Crystal  Case  Theory  Remark  Thermochemical threshold energy at 0 K [eV]
process e⁻ + Mo(O2CH)2 → Mo(O2CH) + O2CH⁻ (dissociative attachment, gas phase)  -  ωB97M-V//ωB97X-D3(BJ)  not checked against measurements  2.00
gas-phase dissociative ionization e⁻ + Zr(OtBu)2 → Zr(OtBu)⁺ + OtBu + 2 e⁻  -  r2SCAN-D4//ωB97X-D3(BJ)  not checked against measurements  10.56
the gas-phase dissociative ionization e⁻ + SH(NEtMe) → S(NEtMe)⁺ + H + 2 e⁻  -  CCSD(T)//ωB97X-D3(BJ)  not checked against measurements  10.43
the gas-phase dissociative ionization e⁻ + Cu(nacnac)(NH3) → Cu(nacnac)⁺ + NH3 + 2 e⁻  nacnac: N,N'-dimethyl-2,4-pentanediiminato  PBE0-D3(BJ)//ωB97X-D3(BJ)  not checked against measurements  7.36
reaction MoCl3Br2(g) + e⁻ → MoCl3Br⁻(g) + Br(g)  -  PBE0-D3(BJ)//ωB97X-D3(BJ)  not checked against measurements  -1.44
gas-phase dissociative electron attachment e⁻ + HfMe(NMe2) → HfMe⁻ + NMe2  -  r2SCAN-D4//ωB97X-D3(BJ)  not checked against measurements; the spin-orbit correction may lower a closed shell slightly too much  3.60
the gas-phase ion-pair formation e⁻ + CF2=CFCH=CH2 → CH2CCFCF2⁺ + H⁻ + e⁻  parent molecule: 1,1,2-trifluoro-1,3-butadiene  PBE0-D3(BJ)//ωB97X-D3(BJ)  not checked against measurements  11.25
capture of a free electron by vapor-phase CH2CHO with dissociation to HCO⁻ + CH2  parent molecule: vinoxy radical  r2SCAN-D4//ωB97X-D3(BJ)  not checked against measurements  3.92